DFT results

compound; space group; method; remark; electron effective mass [electron masses]
Ga7NAs6; R3; r2SCAN+D3(BJ)-ATM; -; 0.05
BaSiN2; I-42d; WC; -; 0.70
Pb2MgS2Se; P-3m1; GGA-PBEsol; doubtful: the gap is so narrow that the bands may be inverted; 0.25
copper silver gallium bromide (CuAgGa2Br8); C2; r2SCAN+D4; -; 0.42
Cd5S2Se2Te; Imm2; AK13; -; 0.22
NaAlSe2; R-3m; r²SCAN; -; 0.37
strontium copper magnesium phosphide (Sr3Cu2Mg2P4); P-3m1; GGA-PBEsol; doubtful: the gap is so narrow that the bands may be inverted; 0.59
Al4PAsSb2; R3m; r²SCAN; doubtful; 0.36
Ba3Se2Te; P-3m1; PBEsol+D3; -; 0.36
AlGa3TeSe2S; Pm; rVV10; -; 0.15
K2SnGeTe4; Fmm2; HSE; -; 0.34
SnBiO2I; I4mm; DFT-LDA; -; 0.23